Sr/Mo co-substituted Pca2₁ ZrO2 (Sr on 3.12% of cation sites, Mo on 3.12% of cation sites), stress-free, one Zr30SrMoO64 SQS, homogeneous ferroelectric reversal, oxygen shifting across the cation planes via the Pbcm phase / HSE06 on r2SCAN+rVV10 geometries (remark: not checked against measurements) / polarisation switching barrier: 155.0 meV per formula unit
Sc/Mo co-substituted Pca2₁ ZrO2 (Sc on 6.25% of cation sites, Mo on 3.12% of cation sites), stress-free boundary conditions, one quasirandom Zr29Sc2MoO64 simulation cell, whole-cell polarization switching that swaps polar and spacer layers / HSE06 on r2SCAN+rVV10 geometries (remark: not checked against measurements; the band's highest image may be no saddle; may be too low, as this method's own top may lie elsewhere; another path to the same state is lower) / polarisation switching barrier: 23.9 meV per formula unit
Tb-substituted polar orthorhombic Hf0.5Zr0.5O2 with Tb on 6.25% of cation sites and 1.56% of the O sites vacant to compensate it, 0 GPa, one Hf15Zr15Tb2O63 quasirandom supercell, lowest of the unconstrained ferroelectric switching paths found, 32 formula units / DFT (PBEsol) (remark: not checked against measurements) / polarisation switching barrier: 39.1 meV per formula unit
polar orthorhombic (Pca21) HfO2 with Ca on 6.25% of the cation sites and Ta on 12.5% of the cation sites, stress-free, one quasi-random Hf26Ta4Ca2O64 cell, uniform polarization reversal with oxygen crossing the cation planes, through Pbcm / r2SCAN+rVV10 (remark: not checked against measurements) / polarisation switching barrier: 158.6 meV per formula unit / energy of the switched state referenced to the as-built state, dopants staying on the same sites: 2.7 meV per formula unit / spontaneous polarization Ps (half the switched charge along c): 68.6 μC/cm2
wurtzite-phase ZnO in which sulfur occupies 2.08% of the anion positions, zero stress, Zn48O47S supercell, lowest-energy unconstrained polarization switching path found for 48 formula units / r2SCAN+rVV10 (remark: not checked against measurements) / polarisation switching barrier: 63.7 meV per formula unit
Sr-substituted polar orthorhombic Hf0.5Zr0.5O2 with Sr on 3.12% of cation sites and 1.56% of the O sites vacant to compensate it, (111) thin film, in-plane biaxial strain -3%, one Zr16Hf15SrO63 quasirandom supercell, homogeneous ferroelectric switching along the Pbcm path in which O²⁻ penetrates the cation planes / HSE06 on r2SCAN+rVV10 geometries (remark: not checked against measurements) / polarisation switching barrier: 142.1 meV per formula unit
polar orthorhombic (Pca21) ZrO2 with Sn on 6.25% of the cation sites, (001) film at +2% biaxial strain, one quasi-random Zr30Sn2O64 cell, uniform polarization reversal through the tetragonal structure / r2SCAN+rVV10 (remark: not checked against measurements; the band's highest image may be no saddle; the tetragonal structure is no minimum here, so the path may pass by others) / polarisation switching barrier: 37.4 meV per formula unit
Sr/Ta co-substituted Pca2₁ HfO2 (Sr on 6.25% of cation sites, Ta on 12.5% of cation sites), stress-free, one Hf26Ta4Sr2O64 SQS, homogeneous ferroelectric reversal, oxygen shifting across the cation planes via the Pbcm phase / DFT (PBEsol) (remark: not checked against measurements) / polarisation switching barrier: 148.2 meV per formula unit / energy of the switched state referenced to the as-built state, dopants staying on the same sites: -0.6 meV per formula unit / spontaneous polarization Ps (half the switched charge along c): 72.3 μC/cm2